r²SCAN ΔSCF on HSE06 geometries gives an In atom (bonded to 3 O at 2.11 to 2.25 Å and 1 Ga at 2.64 Å; 3.3 Å from the defect's centre; 6.2 Å into the amorphous InGaZnO4 from the other interface) at an O vacancy with added 2 H (charge +2; 5.1 Å into the amorphous InGaZnO4 from the interface) in a stack of amorphous HfO2 on amorphous InGaZnO4 (remark: atoms' shifts narrowly missed their lab check; one small model of the interface; includes a wider rearrangement of the stack; the passivant doesn't stay bonded at the defect) an In 3d core-level shift (CLS) referenced to the same atom in the defect-free cell of 0.41 eV. LAK ΔSCF on r²SCAN geometries predicts that the nearest metal to an H on metal at interstitial H (charge -1) in amorphous InGaO_x (In/Ga = 2/1) (remark: not checked against measurements; a learned potential made the glass; without the cell's charged background, about 0.2 eV higher per unit of positive charge; some sites include a lasting rearrangement of the glass; most sites probably have a lower form) has a mean In 3d core-level binding-energy shift over 21 In sites (relative to the In mean in the defect-free film) of -0.15 eV, an In 3d XPS binding-energy shift from the element's average in the defect-free film (lowest of 21 sites occupied by In) of -0.70 eV, an In 3d chemical shift with respect to the average In 3d binding energy in the defect-free film, highest of 21 sites where that atom is indium of 0.43 eV, an In 3d core-level binding energy shift relative to the In average in the defect-free film, averaged over the 4 sites bonded to 4 O and 1 H of -0.10 eV, an In 3d core-level binding energy shift relative to the In average in the defect-free film, averaged over the 14 sites bonded to 5 O and 1 H of -0.21 eV and an In 3d core-level binding energy shift relative to the In average in the defect-free film, averaged over the 3 sites bonded to 6 O and 1 H of 0.04 eV. LAK ΔSCF on r²SCAN geometries predicts that an In atom (neighbours O at 2.07, 2.11, 2.16 and 2.20 Å; H at 1.79 Å; nearest metal In at 3.36 Å; 1.79 Å from the defect) at interstitial H (charge -1; as H on metal; nearest metals In at 1.8 Å, In at 1.9 Å, In at 3.0 Å, In at 3.1 Å and In at 3.1 Å) in amorphous InGaO_x (In/Ga = 3/1) (remark: not checked against measurements; a learned potential made the glass; usually not the lowest form at this charge; without the cell's charged background, about 0.2 eV higher per unit of positive charge) has an In 3d BE shift vs. mean In BE of the defect-free film of -0.10 eV. r²SCAN ΔSCF predicts that an In atom (with a share of the trapped electrons; neighbours O at 2.19, 2.20, 2.23, 2.27 and 2.29 Å; nearest metal In at 2.83 Å; 2.08 Å from the defect) at an O vacancy holding one H (charge -1; as H on metal; the missing O was bonded to 2 In and 2 Ga; nearest metals In at 1.8 Å, Ga at 2.0 Å, In at 2.1 Å, Ga at 2.5 Å and Ga at 3.7 Å) in amorphous InGaO_x (In/Ga = 1/2) (remark: not checked against measurements; a learned potential made the glass; metals trap two of the electrons, and in HSE06 such forms are almost never as stable as charge +1; without the cell's charged background, about 0.2 eV higher per unit of positive charge) has an In 3d BE shift vs. mean In BE of the defect-free film of -0.62 eV. r²SCAN ΔSCF gives an In atom (with a share of the trapped electrons; neighbours O at 2.13, 2.14, 2.35, 2.37 and 2.48 Å; nearest metal In at 2.98 Å; 5.54 Å from the defect) at interstitial H (charge -1; as a hydroxyl; nearest metals Ga at 2.5 Å, Ga at 2.6 Å, Ga at 2.6 Å, In at 2.8 Å and In at 2.8 Å) in In-Ga-Zn oxide (amorphous, 3:2:1 metal atomic ratio) (remark: not checked against measurements; a learned potential made the glass; it may ionize in a larger cell; metals trap two of the electrons, and in HSE06 such forms are almost never as stable as charge +1; includes a lasting rearrangement of the glass; without the cell's charged background, about 0.2 eV higher per unit of positive charge) an In 3d BE shift vs. mean In BE of the defect-free film of -0.46 eV. HSE06 ΔSCF on r²SCAN geometries gives an In atom (neighbours O at 2.05, 2.06, 2.19 and 2.45 Å; H at 1.83 Å; nearest metal In at 3.12 Å; 1.83 Å from the defect) at an O vacancy holding one H (charge +1; as H on metal; the missing O was bonded to 4 In; nearest metals In at 2.0 Å, In at 2.3 Å, In at 2.4 Å, In at 2.8 Å and In at 4.0 Å) in am-In2O3 (remark: not checked against measurements; a learned potential made the glass; without the cell's charged background, about 0.2 eV higher per unit of positive charge) an In 3d BE shift vs. mean In BE of the defect-free film of 0.69 eV. LAK ΔSCF on r²SCAN geometries gives an In atom (with a share of the trapped electrons; neighbours O at 2.08, 2.12, 2.47 and 2.56 Å; nearest metal Zn at 2.54 Å; 1.86 Å from the defect) at an O vacancy holding one H (charge -1; as H on metal; the missing O was bonded to 1 In and 2 Zn; nearest metals Zn at 1.7 Å, In at 1.9 Å, Zn at 2.0 Å, Zn at 3.1 Å and Zn at 3.4 Å) in amorphous InZnO_x (In/Zn = 1/1) (remark: not checked against measurements; a learned potential made the glass; it may ionize in a larger cell; metals trap two of the electrons, and in HSE06 such forms are almost never as stable as charge +1; without the cell's charged background, about 0.2 eV higher per unit of positive charge) an In 3d BE shift vs. mean In BE of the defect-free film of -0.75 eV. HSE06 ΔSCF predicts that an In atom (bonded to 5 O at 2.04 to 2.34 Å; 2.2 Å from the defect's centre; 3.1 Å into the amorphous In3GaZn2O8 from the interface) at an O vacancy (charge +2; 4.0 Å into the amorphous In3GaZn2O8 from the interface) in a stack of amorphous HfO2 on amorphous In3GaZn2O8 (remark: atoms' shifts narrowly missed their lab check; one small model of the interface; atoms move off their sites; the defect has rebonded away from its first site) has an EB − ⟨EB⟩ for In 3d (average taken inside the amorphous In3GaZn2O8 without the defect) of 0.88 eV.